1. monoclinic InIr2La2 (space group C2/c): DFT (r2SCAN) absorptive part ε2 of the interband dielectric function averaged from 800 to 2500 nm 33
2. triclinic C15H13ClN2O2 (space group P-1): r2SCAN+rVV10 cell volume per atom 9.7 Å^3/atom